## InGaZnO₄ with an amorphous structure, O atom (bonded to 2 In, 1 Ga and 1 Zn; 2.47 Å from the defect) at an O vacancy holding one H (charge -1; as H on metal; the missing O was bonded to 2 In and 1 Ga; nearest metals Ga at 2.1 Å, Ga at 2.3 Å, In at 2.6 Å, In at 2.8 Å and In at 3.5 Å)
DFT-r2SCAN results
remark: such values missed their lab check; a learned potential made the glass; it may ionize in a larger cell; metals trap two of the electrons, and in HSE06 such forms are almost never as stable as charge +1
quadrupole coupling C_Q of ¹⁷O: 2.84 MHz
field-gradient asymmetry η: 0.13